Calculated properties

Within r²SCAN+D4, monoclinic S4B2Br8 [C2/m, #12] is found to have a volume of 29.4 Å³ per atom.

Within r²SCAN, monoclinic FeSbO4 [P2/c, #13] is found to have a volume of 12.3 Å³ per atom.